DFT results

When the (112) surface of TmCo2B2C [I4/mmm] (ending in B over TmCo2C) is calculated with r2SCAN, the work function Φ is 4.08 eV.

We ran r2SCAN on the GdPdZn(10-10) surface [P-62m] (top layer half a layer of Zn, then GdPdZn) and found that its work function Φ is 3.68 eV.

When the full-Heusler Co2MnGa(1 1 1) surface (top layer Co, then Ga) is calculated with r2SCAN, the work function Φ is 4.10 eV.

We ran r2SCAN on the SrIr2P2(10-11) surface [P3221] (top layer SrIr, then P) and found that its work function Φ is 3.25 eV.

When the Mo3CoB3(1 0 0) surface [Cmcm] (top layer Mo3CoB3, then Mo3CoB3) is calculated with r2SCAN, the work function Φ is 4.35 eV.

When the (01-12) surface of MnCo2Al4 [R-3m] (ending in half a plane of Mn over Al) is calculated with r2SCAN, the work function Φ is 4.15 eV.

When the Nb2Ru3Ge2(10-14) surface [R3m] (top layer half a layer of Ru, then NbGe) is calculated with r2SCAN, the work function Φ is 3.84 eV.

We ran r2SCAN on the (101) surface of SrMg9Al2 [I41/amd] (ending in 2 Mg over 2 Mg and 3 Mg) and found that its work function Φ is 3.75 eV.

When the La3SbN2(0 0 1) surface [Pmmn] (top layer Sb, then 2 La) is calculated with r2SCAN, the work function Φ is 2.58 eV.

We ran r2SCAN on the (112) surface of La2RuPd3Ge4 [P-4m2] (ending in PdGe over La2RuPdGe2) and found that its work function Φ is 3.88 eV.

When the YMgPd(0001) surface [P-62m] (top layer Mg3Pd2, then Y3Pd) is calculated with r2SCAN, the work function Φ is 3.49 eV.

We ran r2SCAN+rVV10 on the chalcopyrite ZnGeSb2(1 1 0) surface (top layer ZnGeSb2, then ZnGeSb2) and found that its work function Φ is 4.68 eV.